B1 sodium bromide
functional: AFQMC
cohesive energy: 3.104 eV/atom
expt.: cohesive energy 2.95 eV per atom

HfPd5 [Cmmm]
functional: PBEsol
density of states within about 0.2 eV of the Fermi level: 0.445 states/eV per atom